LaGdO2Cl2 (P4mm) by r2SCAN -> largest atomic moment 6.86 μB, magnetisation 0.00 T, lead of parallel spins over the best other order -1 meV per magnetic atom
Sr2Mn2NiSb4 (P4mm) by PBE -> largest atomic moment 3.67 μB, magnetisation 0.00 T, size of the spin polarisation at Fermi level 0.0 %, lead of parallel spins over the best other order -242 meV per magnetic atom
Pb2FeSbO6 (Amm2, orthorhombic) by r2SCAN+U -> largest atomic moment 3.86 μB, magnetisation 0.00 T, lead of parallel spins over the best other order -226 meV per magnetic atom
iron trialuminide (P63/mmc, hexagonal) by r2SCAN -> largest atomic moment 0.95 μB, magnetisation 0.00 T, size of the spin polarisation at Fermi level 0.0 %, lead of parallel spins over the best other order -16 meV per magnetic atom
IrF7 (Aea2) by r2SCAN -> largest atomic moment 0.78 μB, magnetisation 0.00 T, lead of parallel spins over the best other order -8 meV per magnetic atom
LiMn2GaO6 (P31c, trigonal) by r2SCAN+U -> largest atomic moment 2.64 μB, magnetisation 0.75 T, lead of parallel spins over the best other order 1.1 meV per magnetic atom
CsScBr3 (P63/mmc, hexagonal) by r2SCAN+rVV10 -> largest atomic moment 0.35 μB, magnetisation 0.00 T, size of the spin polarisation at Fermi level 0.0 %, lead of parallel spins over the best other order -6 meV per magnetic atom
K2HgCoO4 (C2, monoclinic) by r2SCAN+U -> largest atomic moment 2.92 μB, magnetisation 0.00 T, lead of parallel spins over the best other order -3 meV per magnetic atom
Gd3Mg8Bi8 (R-3m) by r2SCAN+rVV10 -> largest atomic moment 7.13 μB, magnetisation 0.15 T, size of the spin polarisation at Fermi level 9 %
GdLuCu2Se4 (Pc, monoclinic) by r2SCAN+rVV10 -> largest atomic moment 6.99 μB, magnetisation 0.00 T, lead of parallel spins over the best other order -1 meV per magnetic atom
RhIrPt (P3m1, trigonal) by r2SCAN -> largest atomic moment 0.72 μB, magnetisation 0.13 T, size of the spin polarisation at Fermi level 8 %, lead of parallel spins over the best other order 2 meV per magnetic atom
cobalt monophosphide (Pnma, orthorhombic) by r2SCAN -> largest atomic moment 0.31 μB, magnetisation 0.15 T, size of the spin polarisation at Fermi level 53 %, lead of parallel spins over the best other order 6.6 meV per magnetic atom
CrRuAs (P-62m, hexagonal) by PBE -> largest atomic moment 2.86 μB, magnetisation 0.00 T, size of the spin polarisation at Fermi level 0.0 %, lead of parallel spins over the best other order -91 meV per magnetic atom
La2CrO5 (Pnma, orthorhombic) by r2SCAN+U -> largest atomic moment 1.57 μB, magnetisation 0.00 T, lead of parallel spins over the best other order -1.1 meV per magnetic atom
manganese(II) metavanadate (P42/mnm, tetragonal) by r2SCAN+U -> largest atomic moment 2.77 μB, magnetisation 0.67 T, lead of parallel spins over the best other order 16 meV per magnetic atom
Hf8Fe11Co4Zn (C2/m, monoclinic) by r2SCAN -> largest atomic moment 2.51 μB, magnetisation 0.84 T, size of the spin polarisation at Fermi level 6 %, lead of parallel spins over the best other order 134 meV per magnetic atom